Compound  System  Method  Remark  Indium-115 quadrupolar coupling C_Q [MHz]  Electric-field-gradient (EFG) asymmetry η
amorphous-phase InGaZnO$_{4}$  In atom (with a share of the trapped electrons; neighbours O at 2.16, 2.18 and 2.32 Å; H at 2.12 Å; nearest metal Zn at 2.63 Å; 1.94 Å from the defect) at an O vacancy holding one H (charge -1; as H on metal; the missing O was bonded to 2 In and 1 Zn; nearest metals In at 1.9 Å, Zn at 2.2 Å, In at 2.2 Å, Ga at 3.3 Å and Ga at 3.6 Å)  LAK on r²SCAN geometries  such values missed their lab check, which had only other elements; a learned potential made the glass; it may ionize in a larger cell; metals trap two of the electrons, and in HSE06 such forms are almost never as stable as charge +1; includes a lasting rearrangement of the glass  -380  0.66